DFT results

| compound | symmetry | case | method | remark | result |
|---|---|---|---|---|---|
| orthorhombic Mg3Zn5O8 | Imm2 | (010)-plane biaxial strain: +1.5%, cell clamped out of plane | DFT-PBE | - | ⟨dNN⟩ 1.991 angstrom; minimum first-shell distance around O 1.984 angstrom; first-shell O bond distance (max.) 2.077 angstrom |
| rhombohedral Zr5Al2C3 | R-3m | (11-20)-plane biaxial strain: +1.6%, cell clamped out of plane | DFT-PBEsol | - | ⟨dNN⟩ 2.441 angstrom; minimum first-shell distance around C 2.247 angstrom; first-shell C bond distance (max.) 2.397 angstrom |
| beta′-AgZn | Pm-3m | +2.25% uniaxial deformation along [110], cell otherwise fixed | DFT-PBEsol | doubtful: the k-mesh, or the interpolation on it, may be too coarse | ⟨dNN⟩ 2.698 angstrom; minimum first-shell distance around Ag 2.698 angstrom; first-shell Ag bond distance (max.) 2.738 angstrom |
| Sc2SeTe2 | - | ultrathin sheet | DFT-PBEsol | - | ⟨dNN⟩ 2.762 angstrom; out-of-plane distance between the outermost atoms 6.637 angstrom; unit-cell parameter a 4.001 angstrom; mean Sc-site bond distance (CN = 6) 2.854 angstrom |
| orthorhombic WO3 | Cmcm | shear strain of +3% between the [001] and [100] directions | DFT-PBE | - | ⟨dNN⟩ 1.823 angstrom; minimum first-shell distance around O 1.794 angstrom; first-shell O bond distance (max.) 1.911 angstrom |
| tetragonal BaTiO3 | - | cell parameters taken from PbTiO3 | DFT-PBEsol | - | ⟨dNN⟩ 2.059 angstrom; mean Ba-site bond distance (CN = 8) 2.757 angstrom |
| Sr2SbVO6 | Pm | +2% uniaxial strain along [100], other dimensions held | DFT-PBE | - | ⟨dNN⟩ 2.002 angstrom; minimum first-shell distance around Sr 2.557 angstrom; first-shell Sr bond distance (max.) 2.816 angstrom |
| body-centered tetragonal In | - | - | DFT-PBEsol | doubtful | ⟨dNN⟩ 3.221 angstrom; mean In-site bond distance (CN = 6) 3.250 angstrom |